Calculated properties

When BaPb2Ti2O7 (space group R32) is calculated with r2SCAN, the Ti 3d orbital occupancy per atom is 2.1, the barycentre of the filled part of the Ti 3d band referenced to the valence band edge E_v is -2.71 eV, the O 2p orbital occupancy per atom is 4.9 and the barycentre of the filled part of the O 2p band referenced to the valence band edge E_v is -2.04 eV.